| Compound | Space group | System | Method | Remark | Result |
|---|---|---|---|---|---|
| Si | Fd-3m | ordered alloy with Ga on 1 of 16 Si sites, neutral Si15Ga cell of symmetry F-43m, in shear on (111) along [11-2], other stresses relaxed | PBEsol | not checked against measurements; earlier instabilities weren't tested | ideal shear strength (first peak of the true stress) 6.13 GPa; engineering shear strain at the peak stress 28 %; change in the ideal shear strength from the pure host's -8.5 % |
| amorphous phase of InGaZnO4 (3 K/ps quench) | - | Zn atom (with a share of the trapped electrons; neighbours O at 1.97, 2.04 and 2.16 Å; nearest metal Ga at 2.49 Å; 1.88 Å from the defect) at an O vacancy (charge 0; the missing O was bonded to 1 In, 1 Ga and 2 Zn; nearest metals Ga at 1.6 Å, Zn at 1.9 Å, Zn at 2.5 Å, In at 2.5 Å and Ga at 3.5 Å) | HSE06 on r2SCAN geometries | such values missed their lab check; a learned potential made the glass | quadrupole coupling C_Q of ⁶⁷Zn -16.0 MHz; field-gradient asymmetry η 0.85 |